Formula & Symmetry & System & Theory & Density of states at the Fermi level [states/(eV atom)] \\
\hline
TiSi2 & Fddd & free-standing 2.03 nm diameter [100] nanowire, with a the shortest axis and c the longest, 111 atoms per repeat, as Ti37Si74 & PBEsol on rescaled r²SCAN geometries & 0.509 \\
trigonal tantalum heminitride & #164 & freestanding nanowire (growth direction [0001], diameter 0.79 nm), modeled as a periodic Ta$_{12}$N$_{6}$ cell of 18 atoms & PBEsol on rescaled r²SCAN geometries & 0.564 \\